First-principles data

first transition state in the aqueous cleavage of the Si-Cl bond of SiCl(OH)2-Cl by HF, 3 further explicit waters, etchant at 1 mol/L, associative path; at this point: Si-F forms and 2 H transfers by B3LYP-D4/C-PCM -> Si(central)–Cl(leaving) bond length 2.076 Å, magnitude of the imaginary vibrational frequency 219 1/cm, length of the forming Si–F bond 2.282 Å, attack angle relative to the bond to the leaving group 84 degrees
an intermediate of the gas-phase silylation IrCl(CO)3 + Si2H6 → Ir(SiH3)(CO)3 + SiH3Cl, singlet, whose only reacting bonds are the old Ir-Cl and the new Ir-Si, off the path by ωB97X-D3(BJ) -> d(Si–Cl) for the bond formed by the reaction 3.26 Å, Mayer bond order of the new Si–Cl bond made by the reaction 0.06